DFT results

| Formula | Space group | Method | Plasma frequency [eV] | Rms Fermi velocity [×10⁵ m/s] | Resistivity times mean free path [×10⁻¹⁶ Ω m²] | Lowest plasma frequency [eV] | Highest plasma frequency [eV] | Resistivity times mean free path along best axis [×10⁻¹⁶ Ω m²] |
|---|---|---|---|---|---|---|---|---|
| Mg4Ag5Ga2 | C2/m | r2SCAN meta-GGA | 6.09 | 9.83 | 13.9 | 5.77 | 6.28 | 13.2 |
| LaY2Pt | Pnma | r2SCAN meta-GGA | 1.56 | 1.95 | 42.4 | 1.37 | 1.81 | 33.3 |
| SrCa2N | R-3m | r²SCAN+rVV10 | 2.74 | 3.95 | 27.7 | 1.25 | 3.24 | 20.1 |
| Ca2Co2GeC | Immm | r2SCAN meta-GGA | 2.66 | 5.21 | 40.2 | 0.50 | 4.29 | 15.9 |